Calculated properties

Compound & Space group & Case & Functional & Result \\
\hline
chromium niobium oxide CrNb2O3 & P4/mmm & (100)-oriented surface & RPBE & DFT (RPBE) adsorption energy for N* -1.31 eV \\
Nb7BiBa8K8S32 & Pm & - & HSEsol & net magnetic moment μ 0.00 Bohr magnetons per atom \\